alpha-Al2O3 (R-3c), C on Al's site next to interstitial H, charge -1, spin 1/2, about C1 symmetry, nucleus: Al with 6 O at 1.77 to 2.04 Å, 2.79 Å from the atom with the most spin | HSE06 (remark: this charge is never the stable one) | e²qQ/h of ²⁷Al: -5.77 MHz | asymmetry parameter η: 0.46 | atomic spin population (Voronoi partitioning): 0.009 electrons | PAW-sphere s spin population of the atom: 0.003 electrons | spin-up minus spin-down p occupation in the atom's PAW sphere: 0.004 electrons | d-orbital spin population in the atom's PAW sphere: 0.001 electrons
wurtzite aluminum nitride (P63mc), Si_{Al}, charge 0, spin 1/2, about Cs symmetry, nucleus: Al with 4 N at 1.87 to 1.90 Å, 3.13 Å from the atom with the most spin, mean of 2 alike | HSE06 (remark: this charge is never the stable one) | e²qQ/h of ²⁷Al: -2.35 MHz | asymmetry parameter η: 0.65 | atomic spin population (Voronoi partitioning): 0.013 electrons | PAW-sphere s spin population of the atom: 0.003 electrons | spin-up minus spin-down p occupation in the atom's PAW sphere: 0.003 electrons | d-orbital spin population in the atom's PAW sphere: 0.002 electrons
silicon-I, Al_{Si}–Al_{Si} center, charge -1, spin 1/2, about D3d symmetry, nucleus: Al with 3 Si at 2.40 to 2.41 Å and 1 Al at 2.64 Å, part of the defect and with the most spin, mean of 2 alike | HSE06 | e²qQ/h of ²⁷Al: 11.8 MHz | asymmetry parameter η: 0.00 | atomic spin population (Voronoi partitioning): 0.281 electrons | PAW-sphere s spin population of the atom: 0.006 electrons | spin-up minus spin-down p occupation in the atom's PAW sphere: 0.086 electrons | d-orbital spin population in the atom's PAW sphere: 0.005 electrons